BEEF-vdW on rev-vdW-DF2 geometries predicts that an ordered monolayer of the carboxylic acid C12H24O3 (R-COOH → RCOO* + H*, R = 11-hydroxyundecyl, H* on a surface anion) on bare (001)-oriented monoclinic HfO2 surface (coverage 2.53 molecules nm⁻², 2 per surface cell) (remark: not checked against measurements; the surface may rebuild to a lower form; includes a rearrangement of the surface) has an average reaction energy per adsorbate (uncoated surface and gas as reference, negative = favourable) of -2.71 eV.

optB88-vdW on rev-vdW-DF2 geometries gives an ordered monolayer of the thiol C7H8S (R-SH → RS* + ½ H2, R = benzyl) on clean Al(111) (coverage 4.15 molecules nm⁻², 2 per surface cell) (remark: not checked against measurements; a thicker slab binds a little more weakly) an average reaction energy per adsorbate (uncoated surface and gas as reference, negative = favourable) of -1.74 eV.

optB88-vdW on rev-vdW-DF2 geometries predicts that an ordered monolayer of the alcohol C18H38O (R-OH → RO* + ½ H2, R = octadecyl) on bare Ir(111) (5.24 molecules per nm², 1 per cell) (remark: not checked against measurements; a thicker slab probably binds a little more strongly) has an average reaction energy per adsorbate (uncoated surface and gas as reference, negative = favourable) of -2.00 eV.

rev-vdW-DF2 gives an ordered monolayer of the phosphonic acid C11H26NO3P (R-PO(OH)2 → RPO3H* + ½ H2, R = 11-aminoundecyl) on clean TiN(100) surface (coverage 4.48 molecules nm⁻², 2 per surface cell) (remark: not checked against measurements) an average reaction energy per adsorbate (uncoated surface and gas as reference, negative = favourable) of -4.04 eV, a reaction energy per unit area relative to the uncoated surface and gas-phase molecules (negative = favorable) of -18.1 eV/nm² and a work function of the bare surface of 3.19 eV.